According to LAK ΔSCF on r2SCAN geometries, an O atom (neighbours Ga at 1.88 Å (which has 4 O), Ga at 1.90 Å (5 O), In at 2.10 Å (5 O)) in a-InGaZnO4 model prepared by cooling at 3 K/ps (defect-free, quenched sample 5) (remark: not checked against measurements; a learned potential made the glass) has a core-level O 1s binding-energy shift (relative to its element's mean in the defect-free film) of 0.21 eV.